Simulation summary

A substitutional antimony impurity at the hafnium site in non-crystalline O62.5Al25Hf12.5 was studied in HSE (remark: this method missed its lab check; a learned potential made the glass), where its standard deviation over sites of the vertical charge transition level above the VBM, charge +1 to 0 equals 0.26 eV, its standard deviation over sites of the vertical charge transition level above the VBM, charge 0 to +1 equals 0.50 eV, its standard deviation over sites of the vertical charge transition level above the VBM, charge 0 to -1 equals 0.38 eV and its standard deviation over sites of the vertical charge transition level above the VBM, charge -1 to 0 equals 0.42 eV.
Within HSE, electrons trapped by the film itself in amorphous Ta2O5 (remark: this method missed its lab check; a learned potential made the glass) is found to have a standard deviation over sites of the vertical charge transition level above the VBM, charge -1 to 0 of 0.34 eV and a standard deviation over sites of the vertical charge transition level above the VBM, charge -2 to -1 of 0.47 eV.
Within HSE, a substitutional cerium impurity at the hafnium site in non-crystalline O66.67Hf33.33 (remark: this method missed its lab check; a learned potential made the glass; only 2 of 6 sites gave a value) is found to have a standard deviation over sites of the vertical charge transition level above the VBM, charge +1 to 0 of 0.20 eV.
Within HSE, interstitial nitrogen in non-crystalline O45.45Hf18.18Si18.18N18.18 (remark: this method missed its lab check in oxides; a learned potential made the glass) is found to have a standard deviation over sites of the vertical charge transition level above the VBM, charge +1 to 0 of 0.55 eV, a standard deviation over sites of the vertical charge transition level above the VBM, charge 0 to +1 of 0.18 eV, a standard deviation over sites of the vertical charge transition level above the VBM, charge 0 to -1 of 0.79 eV, a standard deviation over sites of the vertical charge transition level above the VBM, charge -1 to 0 of 0.48 eV, a standard deviation over sites of the vertical charge transition level above the VBM, charge -2 to -3 of 0.35 eV and a standard deviation over sites of the vertical charge transition level above the VBM, charge -3 to -2 of 0.36 eV.